Q: What does RPBE give for Cl substituting for Al at the Σ5 (310)[001] symmetric tilt grain boundary in CsCl-type IrAl (one solute atom per 0.85 nm²) (remark: not checked against measurements)?
A: The effect of solute on work of separation, per solute atom, Rice-Wang (positive = cohesion-enhancing, negative = embrittling), ground-state solute site on either fracture surface is -3.04 eV.

Task: estimate the RPBE result for F at the Σ7 (321)[-111] STGB of bcc Mo (area per solute atom of 0.93 nm²) (remark: only its sign in r2SCAN was checked against measurements).
Answer: effect of solute on work of separation, per solute atom, Rice-Wang (positive = cohesion-enhancing, negative = embrittling), ground-state solute site on either fracture surface -3.43 eV